We ran r2SCAN on tetragonal Ag4Au4Sn (I4/mmm) and found that its nearest neighbours (Ag–Au) is 2.88 Å and its nearest neighbours (Au–Sn) is 2.90 Å.
We ran r2SCAN on hexagonal LaZnSn (P-6m2) and found that its interband ε2 (0.5 eV) is 11, its interband ε2 (0.75 eV) is 25, its interband ε2 (1 eV) is 13, its interband ε2 (1.25 eV) is 27, its interband ε2 (1.5 eV) is 28 and its interband ε2 (2 eV) is 15.
We ran r2SCAN+rVV10 on Y5BTe4 (I4) and found that its wavelength (dip in reflectance) is 610 nm and its reflectance (dip in reflectance) is 26 %.
We ran r2SCAN+rVV10 on rhombohedral FrAmS2 (R-3m) and found that its absorption of a small sphere in water (400 to 700 nm) is 6.6 μm²/μm³ and its absorption of a small sphere in water (700 to 1350 nm) is 1.5 μm²/μm³.
When orthorhombic Ti3GaB4 (Pmmm) is calculated with r2SCAN, the permittivity at 633 nm (ε1) is 2.2 and the permittivity at 633 nm (ε2) is 22.
When rhombohedral Fr3Zn2F8 (R-3m) is calculated with r2SCAN, the nearest neighbours (Zn–F) is 1.85 Å and the nearest neighbours (Fr–F) is 2.93 Å.
When cubic Yb3TlN (Pm-3m) is calculated with r2SCAN, the interband ε2 (3 eV) is 13 and the interband ε2 (5 eV) is 5.8.
We ran r2SCAN+rVV10 shifted to the HSE06 gap on monoclinic C6H8CdN6O6 (P21/c) and found that its refractive index at 589 nm (at 21° from c) is 1.48, its refractive index at 589 nm (along b) is 1.77 and its refractive index at 589 nm (at 22° from a) is 1.81.
When tetragonal LaMnFeGe2 (I-4m2) is calculated with r2SCAN, the net magnetic moment is 0.00 μB per atom.
We ran r2SCAN on Sc4Ni2RhCu (R-3m) and found that its nearest neighbours (Sc–Ni) is 2.74 Å, its nearest neighbours (Sc–Cu) is 2.76 Å and its nearest neighbours (Sc–Rh) is 2.76 Å.
When Ti6Ni16Si7 (Fm-3m) is calculated with r2SCAN, the computed band gap is 0.00 eV.
When CuZnMnSnSe4 (I-4) is calculated with r2SCAN+rVV10 shifted to the HSE06 gap, the computed onset above band gap is 0.17 eV, the onset of direct absorption at 10 per μm is 0.63 eV, the direct absorption at 589 nm is 20 per μm and the efficiency of an ideal solar cell 0.5 μm thick by direct absorption is 10.1 %.
We ran r2SCAN on CrB-type HfPt and found that its states at Fermi level with spin-orbit coupling is 0.41 per eV per atom and its cohesive energy with spin-orbit coupling is 6.80 eV/atom.
When trigonal Ag4GaAl2 (P3m1) is calculated with r2SCAN, the bulk modulus is 99 GPa.
When tetragonal MgIn4Sn4 (I4/mmm) is calculated with r2SCAN (remark: elastically unstable), the density is 6.76 g/cm³.
When rhombohedral KLi2Cu3As2 (R-3m) is calculated with r2SCAN+SOC, the valence spin splitting is 0.00 meV, the valence spin splitting coefficient α is 0.00 eV Å, the conduction spin splitting is 0.00 meV and the conduction spin splitting coefficient α is 0.00 eV Å.